Crystal & Space group & System & Theory & Remark & Result \\
\hline
(112̄0) slab in vacuum with 8 cation layers cleaved from bulk wurtzite GaN (space group P6_3mc) & - & before adsorption & LDA on r²SCAN+rVV10 geometries & not checked against measurements & surface formation energy (mean of both faces) 2.04 J m⁻²; energy above the bulk wurtzite phase (P63mc) 455.8 meV per cation; magnitude of the vacuum potential step across the slab 0.00 eV \\
antiperovskite Y3TlC & Pm-3m & r2SCAN structure & HSE06 + Boltzmann transport with a constant mean free path & the same calculation in r2SCAN missed its lab check; its Fermi surface is small, so slight doping could change this greatly & ordinary low-field Hall coefficient R_H at 295 K (negative for electrons) -270 ×10⁻¹⁰ m³/C \\
clean (100) face of silicon with p(2×2)-ordered buckled dimers & - & band of the rock of CH3 bonded to N (mixed with the rock of CH3 bonded to C; the lower in wavenumber of 2 such; 7 modes per cell) at the reacting site after the step Hf(NEtMe)4 → Hf(NEtMe)3* + NEtMe*, cell area 1.2 nm² & GGA-PBEsol & not checked against measurements; the product may have lower forms & infrared band strength per cell for out-of-plane polarisation 5.2 km/mol \\
MgF₂(110) & - & reaction Mg(DME)* + 2 F* → Mg vacancy + MgF2(DME)(g) (DME = 1,2-dimethoxyethane) at a top Mg atom (originally bonded to 5 F), 1.58 nm² surface cell & RPBE//r²SCAN+rVV10 & not checked against measurements & desorption energy (E_des) of the etch product 3.67 eV \\
C₂H₂ on Ni-terminated delta-Ni₂Si(100) (axes b < a < c) & - & - & detailed balance with unit sticking on RPBE//rev-vdW-DF2 & the same calculation in rev-vdW-DF2 missed its lab check on binding energies & log10 k_des(200 °C) in s⁻¹ 2.6; log10 k_des(300 °C) in s⁻¹ 5.2; log10 k_des(400 °C) in s⁻¹ 6.9 \\
bare C54-TiSi2(001) & - & bis(tert-butylimido)bis(dimethylamido)molybdenum adsorbed, 1.57 nm² cell & transition-state theory on rev-vdW-DF2//r²SCAN+rVV10 & not checked against measurements; includes a rearrangement of the surface; the adsorbed molecule has a nearly broken bond; the slab has a lower form & activation energy of non-dissociative desorption at 250 °C (Arrhenius) 3.30 eV; base-10 logarithm of the rate constant for desorption of the intact molecule in s⁻¹ at 150 °C -14.8; base-10 logarithm of the rate constant for desorption of the intact molecule in s⁻¹ at 250 °C -7.2; base-10 logarithm of the rate constant for desorption of the intact molecule in s⁻¹ at 350 °C -2.2; base-10 logarithm of the rate constant for desorption of the intact molecule in s⁻¹ at 450 °C 1.5 \\
bare (101̄0) surface of wurtzite ZnO & - & reaction ZnCl2(THF)* + 2 H* (on O) → Zn vacancy holding 2 H + ZnCl2(THF)(g) at a top Zn atom (originally bonded to 3 O), 1.34 nm² surface cell & r²SCAN+rVV10 & not checked against measurements; a state may be metastable & desorption energy (E_des) of the etch product 3.28 eV \\
monoclinic hafnium oxide & - & N substituting for O complexed with N substituting for O, charge state +2, 3-fold coordinated O site, C1 symmetry & r2SCAN meta-GGA & the ground state's spin is unsure & length of the defect's N-N bond 1.268 Å; net spin magnetic moment 2 Bohr magnetons \\
YMgAg & P6̄2m & DFT-r2SCAN optimised crystal structure & LAK & - & Fermi velocity averaged over the Fermi surface 4.60 ×10⁵ m/s \\
gas-phase dissociative ionization e⁻ + InEtCl → InEt⁺ + Cl + 2 e⁻ & - & - & ωB97M-V//ωB97X-D3(BJ) & not checked against measurements & reaction threshold energy from thermochemistry at 0 K 9.86 eV \\
surface reaction HCl(ads) → Cl(ads) + H(ads) on tetragonal MoSi₂(112) (Si-terminated, F precoverage 9.7 nm⁻²) & - & surface cell area 1.24 nm² & harmonic transition-state theory on RPBE//rev-vdW-DF2 & the surface itself rearranges; the layer rearranges into a higher form than its reference, and a lower one may exist; may include a further rebuilding of the surface & common logarithm of the rate constant of the back reaction in s⁻¹ per site, at 300 °C and unit coverages 3.3 \\
gaseous bis(1-dimethylamino-2-methyl-2-propoxo)germanium (Ge(dmamp)2) & - & N atom (bonded to 3 C and Ge), molecule in isolation & r²SCAN ΔSCF on r²SCAN+rVV10 geometries & - & vacuum-referenced N 1s core-level binding energy calibrated against one experimental peak 404.96 eV; N 1s CLS relative to N coordinated to 3 H in an isolated NH₃ molecule -0.56 eV; initial-state component of the N 1s binding energy shift with respect to N coordinated by 3 H atoms in gaseous NH₃ 1.49 eV; N 1s final-state shift (screening part only) vs. N bonded to 3 H in NH₃(g) -2.05 eV \\
single Br-for-Ni substitution 3.8 Å under the terminating Si plane of NiSi₂(111) & - & Br displaced from the lattice site after relaxation & rev-vdW-DF2 & this method missed its lab check on pure metals & formation energy of substitutional Br on the Ni site, with μ_Br from gas-phase HBr − ½ H₂ and μ_Ni from ferromagnetic bulk Ni 5.85 eV \\
disordered RuO2 layer on Ru(0001), with 3.8 OH per nm² (a model of ruthenium's native oxide) & - & reaction [C6H5N]H* + Hf(NMe2)4 → [C6H5N]Hf(NMe2)3* + HNMe2 (Hf(NMe2)4 = tetrakis(dimethylamido)hafnium) at a full inhibitor layer of aniline (bound by aniline + OH* → C6H6N* + H2O; 3.8 per nm²), less one molecule per cell,, 1.57 nm² cell, gas at 10 Pa & transition-state theory on optB88-vdW//r²SCAN+rVV10 & not checked against measurements; its electronic state is in doubt; one patch of a glass that a learned potential made; with estimated vibrations & log10 of net reaction events per site per second at 150 °C, disregarding competing reactions -3.4; log10 of net reaction events per site per second at 250 °C, disregarding competing reactions -3.7; log10 of net reaction events per site per second at 350 °C, disregarding competing reactions -3.9 \\
N_O defect in amorphous InGaZnO₄ & - & oxygen position formerly bound to gallium (1.81 Å), zinc (2.00 Å) and indium (2.10 Å) & r2SCAN meta-GGA & a learned potential made the glass; not checked against measurements, and a related check on crystals missed; one site in one model & O vacancy filling energy relative to ½N₂ (q = 0 empty, q = -1 filled, E_F at the CBM, negative if exothermic) 0.75 eV; O vacancy filling energy relative to ½N₂ (q = +2 empty, q = -1 filled, E_F at the CBM, negative if exothermic) 1.10 eV \\
amorphous oxide of In and Ga in the atomic ratio 1:1 & - & In atom (bonded to 5 O at 2.06 to 2.17 Å), quenched structure 1, no defects & r²SCAN with semicore states & such values missed their lab check, which had only other elements; a learned potential made the glass; the sign means little, as η is near 1 & ¹¹⁵In quadrupole coupling C_Q (eQV_zz/h) 239 MHz \\